Formula & System & Method & Remark & Ionization potential [eV] \\
\hline
Sn3S4Se2 & two-dimensional structure, biaxial strain ε∥ = +1.5% & GGA-PBEsol & doubtful & 6.26 \\
ordered MoS1.5Se0.5 & two-dimensional structure, biaxial strain ε∥ = +1% & MS2 & doubtful & 5.74 \\
Ge2SSe & sheet & GGA-PBE & - & 4.71 \\
MoSSe & sheet & HSEsol & doubtful & 5.76 \\